compound	space group	case	theory	remark	substitutional energy [eV]
sphalerite zinc telluride	-	Cl$_{Te}$, 1 in 16	MACE-MPA-0 (machine-learned potential)	-	-0.3
MnP-type cobalt monophosphide	-	Cu$_{Co}$, 1 in 16	GGA-PBEsol	-	2.1
C2 N3 Nb5	P$\bar{6}$m2, hexagonal	B$_{C}$, 1 in 8	GGA-PBE	doubtful: it includes the strain energy of another functional's geometry	1.3
Mo1 Se1 Te1	P$\bar{3}$m1, trigonal	Br$_{Te}$, under +1.2% of biaxial strain in the (0001) plane (on the ordered crystal's own axes), 1 in 8	MACE-MPA-0 (machine-learned potential)	doubtful: it includes the strain energy of another functional's geometry	0.1
Cd2 Mg1 S4 Zn1	P3m1, trigonal	Sb$_{Zn}$, 1 in 4	r²SCAN	doubtful: it includes the strain energy of another functional's geometry	3.1
C3 Nb1 Si2	P3m1, trigonal	N$_{C}$ (next to 1 Nb and 3 Si), 1 in 12	RPBE	doubtful: it includes the strain energy of another functional's geometry	-1.4
Be4Te3Se	P-43m	As substituting for Te, 1 in 12	r²SCAN	doubtful	1.2
proustite silver thioarsenite	-	Pb$_{As}$, 1 in 4	PBE+D3	doubtful: it includes the strain energy of another functional's geometry	0.0
Cd1 Se1 Te1 Zn1	R3m, rhombohedral	Sb$_{Zn}$, 1 in 7	PET-OMat-S (machine-learned potential)	-	2.1
Ga1 Ge1 O7 Sc1 Si1	P1, triclinic	B$_{Ge}$, 1 in 4	r2SCAN+rVV10	-	0.5
Pt3SSe3Te2	P3m1	Sb substituting for Se (site 3 of 3), 1 in 12	PET-OMAD-S (machine-learned potential)	doubtful: it includes the strain energy of another functional's geometry	0.2
Ba2 O6 Sn1 Zr1	P4/mmm, tetragonal	Bi$_{Zr}$, 1 in 4	r²SCAN	-	9.0
Si8 Ta1 Ti3	Cm, monoclinic	Hf$_{Ti}$ (site 1 of 2), 1 in 6	GGA-PBE	doubtful: it includes the strain energy of another functional's geometry	0.1
ordered TiCl$_{1.5}$Br$_{1.5}$	-	Ru$_{Ti}$ in a sheet, 1 in 8	GGA-PBE	-	3.5
Be1 O2 Zn1	I$\bar{4}$2d, tetragonal	Au$_{Zn}$, 1 in 10	GGA-PBEsol	doubtful: it includes the strain energy of another functional's geometry	4.9
geversite (platinum diantimonide)	-	In$_{Sb}$, 1 in 16	GGA-PBEsol	-	0.7